Calculated properties

MnNi3Cu4 [C2/m]; r²SCAN; EFG Vzz (Mn) -1.55 ×10²¹ V/m²; Mn quadrupolar asymmetry parameter ηQ 0.82; Mn quadrupolar coupling magnitude 12.4 MHz; highest pure quadrupole resonance frequency of manganese 3.37 MHz
AlGa3Ag4Ca2 [P-4m2]; r²SCAN; bulk modulus B 70 GPa
TaW2Si6 [C222]; r²SCAN; ρλ along the worst axis 51.6 ×10⁻¹⁶ Ω m²
Y2RuIrAl [Imm2], 193Ir Mössbauer spectrum; r²SCAN; Ir isomer shift δ (vs. Ir metal) 1.68 mm/s